Simulation summary

Within MACE-MPA-0 (machine-learned potential), orthorhombic Ga4 Sb2 Sn1 Te1 (Fmm2, no. 42) (biaxial ε∥ = +0.8%, (001) plane) is found to have an energy relative to the unstrained cell of 0.636 meV/atom and a mean in-plane stress, positive in tension of 0.419 GPa.

cubic Ca1 H2 (Fm-3m, no. 225) (biaxial ε∥ = +1%, (001) plane) was studied in DFT-LDA, where its energy relative to the unstrained cell equals 0.711 meV/atom and its mean in-plane stress, positive in tension equals 1.113 GPa.

Within DFT (r2SCAN), MgCd4O5 (I4/m) (+1% uniaxial strain along [100]) is found to have an energy relative to the unstrained cell of 0.518 meV/atom and a uniaxial stress, positive in tension of 1.430 GPa.

cubic Au2 Pb1 (Fd-3m, no. 227) (biaxial ε∥ = -0.5%, (001) plane) was studied in DFT-LDA, where its energy relative to the unstrained cell equals 0.500 meV/atom and its mean in-plane stress, positive in tension equals -0.762 GPa.

rhombohedral S2 Se2 Sn5 Te1 (R3m, no. 160) (biaxial ε∥ = +1.6%, (10-10) plane) was studied in DFT (r2SCAN), where its energy relative to the unstrained cell equals 2.180 meV/atom and its mean in-plane stress, positive in tension equals 0.788 GPa.

orthorhombic Nb1 Ni5 Ru1 W1 (Pmm2, no. 25) (biaxial ε∥ = -1%, (001) plane) was studied in PET-OMat-S (machine-learned potential), where its energy relative to the unstrained cell equals 2.181 meV/atom and its mean in-plane stress, positive in tension equals -2.797 GPa.

Within DFT (r2SCAN), InGa3N3Sb (Cm) (-1.2% biaxial strain in the (001) plane) (remark: doubtful) is found to have an energy relative to the unstrained cell of 1.535 meV/atom.

Within MACE-MPA-0 (machine-learned potential), monoclinic Ag1 Ba4 Mg1 Sn4 (Cm, no. 8) (strained +2.25% in shear between [100] and [010]) is found to have an energy relative to the unstrained cell of 0.897 meV/atom and a shear stress of 0.363 GPa.

Within r2SCAN-L, InGa5AsSb5 (P3m1) (+2.4% uniaxial strain along [0001], other dimensions held) is found to have an energy relative to the unstrained cell of 3.025 meV/atom and a uniaxial stress, positive in tension of 2.365 GPa.

Within PET-OMat-S (machine-learned potential), Fe7Ni (Pmmm) (-1% biaxial strain in the (100) plane) is found to have an energy relative to the unstrained cell of 1.201 meV/atom and a mean in-plane stress, positive in tension of -1.633 GPa.

Within r2SCAN+SOC, orthorhombic Pt1 Si1 Zr1 (Pnma, no. 62) (uniaxially strained by +3.6% along [100], zero transverse strain) is found to have an energy relative to the unstrained cell of 18.62 meV/atom and a uniaxial stress, positive in tension of 9.661 GPa.

cubic Bi1 Br6 Cs2 In1 (Fm-3m, no. 225) (biaxial ε∥ = +2%, (001) plane) was studied in PET-OMat-S (machine-learned potential), where its energy relative to the unstrained cell equals 3.334 meV/atom and its mean in-plane stress, positive in tension equals 0.581 GPa.

orthorhombic Nb1 O4 Sc1 (Cmmm, no. 65) (-1.6% [100] uniaxial strain) was studied in SevenNet-l3i5 (machine-learned potential), where its energy relative to the unstrained cell equals 3.878 meV/atom and its uniaxial stress, positive in tension equals -6.390 GPa.

tetragonal Ag1 Pt6 Zr1 (P4/mmm, no. 123) (biaxial ε∥ = -2.4%, (001) plane) was studied in PET-OMat-S (machine-learned potential), where its energy relative to the unstrained cell equals 12.67 meV/atom and its mean in-plane stress, positive in tension equals -5.434 GPa.

monoclinic As1 Ga1 In1 P1 (Cm, no. 8) (+3% [001] uniaxial strain) was studied in MACE-MPA-0 (machine-learned potential), where its energy relative to the unstrained cell equals 5.372 meV/atom and its uniaxial stress, positive in tension equals 2.281 GPa.

scheelite-type KTcO4 (I41/a, no. 88) (biaxial ε∥ = -1.6%, (001) plane) was studied in rSCAN, where its energy relative to the unstrained cell equals 1.595 meV/atom and its mean in-plane stress, positive in tension equals -0.793 GPa.

trigonal Ca1 O6 P1 Pd1 (P312, no. 149) (-3.6% biaxial (0001) strain at constant perpendicular cell length) was studied in DFT (r2SCAN), where its energy relative to the unstrained cell equals 43.02 meV/atom and its mean in-plane stress, positive in tension equals -18.13 GPa.

Within MACE-MPA-0 (machine-learned potential), orthorhombic Pt3 V2 (Immm, no. 71) (+3% biaxial (100) strain at constant perpendicular cell length) is found to have an energy relative to the unstrained cell of 40.26 meV/atom and a mean in-plane stress, positive in tension of 13.63 GPa.

hexagonal S9 Sb2 Si3 (P63/m, no. 176) (biaxial ε∥ = +2%, (0001) plane) was studied in PET-MAD-S 1.6+D3(BJ) (machine-learned potential), where its energy relative to the unstrained cell equals 3.421 meV/atom and its mean in-plane stress, positive in tension equals 1.033 GPa.

Within PET-OMat-S (machine-learned potential), MnRhCoGe (F-43m) (-1% uniaxial strain along [111]) is found to have an energy relative to the unstrained cell of 1.057 meV/atom and a uniaxial stress, positive in tension of -2.602 GPa.

wurtzite ZnTe (P63mc, no. 186) (biaxial ε∥ = -3%, (11-20) plane) was studied in CHGNet 0.3.0 (machine-learned potential), where its energy relative to the unstrained cell equals 5.800 meV/atom and its mean in-plane stress, positive in tension equals -0.894 GPa.

Y4SnSbS2 (P2/m) (-0.8% biaxial strain in the (010) plane) was studied in MACE-MPA-0 (machine-learned potential), where its energy relative to the unstrained cell equals 1.162 meV/atom and its mean in-plane stress, positive in tension equals -0.924 GPa.

Within N12, Ag2HgGeSe4 (Pmn21) (-1% biaxial strain in the (001) plane) is found to have an energy relative to the unstrained cell of 1.435 meV/atom and a mean in-plane stress, positive in tension of -0.766 GPa.

trigonal Ca1 Cl6 Cs1 Sb1 (P312, no. 149) (biaxial ε∥ = +0.5%, (0001) plane) was studied in optB88-vdW, where its energy relative to the unstrained cell equals 0.136 meV/atom and its mean in-plane stress, positive in tension equals 0.120 GPa.